{"formula": "diffusion of the interstitial H along the coincidence interface of Al3Sc(111) with two sheets of graphene", "case": "3 surface cells on 16 of graphene, rotated 30°, with graphene strained by 1.8% and 1.8%", "xc": "r2SCAN+rVV10", "remark": "the same calculation in r2SCAN missed its lab check; an idealized interface", "E_segr vs the same defect in bulk Al₃Sc (<0 = bound) [eV]": -1.23}